DFT results

compound & space group & system & functional & E_vac − E_CBM [eV] \\
\hline
MnBi2Te4 & R-3m & two-dimensional structure, thickness of 2 layers & LDA & 4.2 \\